[PBEsol] double perovskite Sr2NiMoO6 (space group No. 87), neutral Mo on the Ni site, 40-atom host supercell: average nearest-neighbor outward relaxation at the defect site = -0.042 Å, largest displacement of a host atom = 0.084 Å
[PBEsol] Ag6ZnSn (space group No. 25), neutral Sn on the Zn site, 32-atom host supercell: average nearest-neighbor outward relaxation at the defect site = 0.059 Å, largest displacement of a host atom = 0.071 Å
[PBE] ordered CuIn0.5Ga0.5O2 (space group No. 51), neutral Ga vacancy, 32-atom host supercell: average nearest-neighbor outward relaxation at the defect site = 0.229 Å, largest displacement of a host atom = 0.243 Å
[PBEsol] CdZn5S6 (space group No. 156), neutral S vacancy (site 6 of 6), 36-atom host supercell: average nearest-neighbor outward relaxation at the defect site = -0.300 Å, largest displacement of a host atom = 0.588 Å
[rVV10] ordered Sn0.2Ge0.8Se0.2Te0.8 (space group No. 8), neutral Ge vacancy (site 4 of 4), 30-atom host supercell: average nearest-neighbor outward relaxation at the defect site = 0.029 Å, largest displacement of a host atom = 0.170 Å
[rVV10] ordered WSe1.25Te0.75 (space group No. 1), neutral Se on the W site (site 3 of 4), 24-atom host supercell: average nearest-neighbor outward relaxation at the defect site = 0.224 Å, largest displacement of a host atom = 0.627 Å
[PBE+D3(BJ)] Sn3S5Se (space group P3m1), neutral Sn vacancy (site 1 of 3), 36-atom cell: average nearest-neighbor outward relaxation at the defect site = -0.264 Å, largest displacement of a host atom = 1.177 Å
[PBEsol] Li15Si4 (space group I-43d), neutral Si vacancy, 38-atom cell: average nearest-neighbor outward relaxation at the defect site = 0.110 Å, largest displacement of a host atom = 0.200 Å
[PBE] InGaAlAs3 (space group No. 156), neutral Al on the As site (next to 3 Al and 1 Ga), 24-atom host supercell: average nearest-neighbor outward relaxation at the defect site = 0.073 Å, largest displacement of a host atom = 0.117 Å
[PBE] Pb4Ti2Sb2O13 (space group No. 44), neutral O vacancy (site 5 of 7), 42-atom host supercell: average nearest-neighbor outward relaxation at the defect site = -0.012 Å, largest displacement of a host atom = 0.362 Å
[PBE] HfTi2N3 (space group No. 139), neutral Hf vacancy, 30-atom host supercell: average nearest-neighbor outward relaxation at the defect site = 0.085 Å, largest displacement of a host atom = 0.136 Å
[PBEsol] GaP, neutral Ga on the P site, 32-atom host supercell: average nearest-neighbor outward relaxation at the defect site = 0.064 Å, largest displacement of a host atom = 0.064 Å
[PBE+D3(BJ)] NbMo2S3Se3 (space group No. 156), neutral Mo on the Nb site, 36-atom host supercell: average nearest-neighbor outward relaxation at the defect site = -0.034 Å, largest displacement of a host atom = 0.042 Å
[PBE+D3(BJ)] ordered TaW0.5Mo0.5S4 (space group No. 25), neutral S vacancy (site 2 of 4), 24-atom host supercell: average nearest-neighbor outward relaxation at the defect site = 0.143 Å, largest displacement of a host atom = 0.301 Å
[r2SCAN] SrAgAs (space group No. 194), neutral Ag vacancy, 24-atom host supercell: average nearest-neighbor outward relaxation at the defect site = -0.029 Å, largest displacement of a host atom = 0.093 Å
[PBEsol] ScCoTe (space group No. 215), neutral Te on the Sc site (10-fold site), 24-atom host supercell: average nearest-neighbor outward relaxation at the defect site = -0.007 Å, largest displacement of a host atom = 0.032 Å